Calculated properties

Compound	Symmetry	Theory	Mean Sn-site bond distance (CN = 4) [angstrom]
GeSn2N4	Pm	DFT (PBEsol)	2.036